orthorhombic Ca2GeSb2 (space group Cmc21)
functional: PET-OMat-S (machine-learned potential)
lowest Γ-point phonon frequency excluding acoustic modes (imaginary reported as negative): 36.14 cm^-1

tetragonal Fe4LaCaSi4 (space group P4/mmm)
functional: PBEsol
lowest Γ-point phonon frequency excluding acoustic modes (imaginary reported as negative): 114.4 cm^-1

monoclinic Fe4V3NbTa4 (space group P2/m)
functional: PBEsol
lowest Γ-point phonon frequency excluding acoustic modes (imaginary reported as negative): 82.66 cm^-1

MoNi7 (space group Fm-3m)
functional: SevenNet-0 (machine-learned potential)
lowest Γ-point phonon frequency excluding acoustic modes (imaginary reported as negative): 109.7 cm^-1

monoclinic Ag3Cl5 (space group C2/m)
functional: PET-OMat-S (machine-learned potential)
remark: doubtful: it relaxed to a cell whose proportions differ from the given one's by over 8%
lowest Γ-point phonon frequency excluding acoustic modes (imaginary reported as negative): 35.00 cm^-1

Mg2SnTe3 (space group P-3m1)
functional: PBEsol
lowest Γ-point phonon frequency excluding acoustic modes (imaginary reported as negative): 57.54 cm^-1

tetragonal In2Ir4WMo (space group P4/mmm)
functional: PET-OMat-S (machine-learned potential)
lowest Γ-point phonon frequency excluding acoustic modes (imaginary reported as negative): 92.51 cm^-1

cubic MgPb3O (space group Pm-3m)
functional: MACE-MPA-0 (machine-learned potential)
lowest Γ-point phonon frequency excluding acoustic modes (imaginary reported as negative): -156.5 cm^-1

orthorhombic Rh5Fe2Si (space group Pbam)
functional: PBEsol
lowest Γ-point phonon frequency excluding acoustic modes (imaginary reported as negative): 75.24 cm^-1

tetragonal Ag4Au4Pt (space group I4/mmm)
functional: EAM (force field)
lowest Γ-point phonon frequency excluding acoustic modes (imaginary reported as negative): 72.08 cm^-1

trigonal RhIrBaO6 (space group P-31m)
functional: SevenNet-l3i5 (machine-learned potential)
lowest Γ-point phonon frequency excluding acoustic modes (imaginary reported as negative): 46.48 cm^-1

cubic PbFeRuZr (space group F-43m)
functional: PBEsol
lowest Γ-point phonon frequency excluding acoustic modes (imaginary reported as negative): 164.4 cm^-1